BEEF-vdW gives Ge2 La3 Pt4 (C2/m, No. 12) (remark: doubtful: it includes the strain energy of another functional's geometry) an enthalpy of formation of -1.05 eV atom⁻¹.

LDA gives CaScSe2 (R-3m) (remark: doubtful: it includes the strain energy of another functional's geometry) an enthalpy of formation of -1.90 eV atom⁻¹.

PET-OMat-S (machine-learned potential) gives Cr1 Ir2 Rh1 (I4/mmm, No. 139) an enthalpy of formation of -0.14 eV atom⁻¹.

MS0 gives Cl4 Mg1 Tl2 (C2/m, No. 12) (remark: doubtful: it includes the strain energy of another functional's geometry) an enthalpy of formation of -1.43 eV atom⁻¹.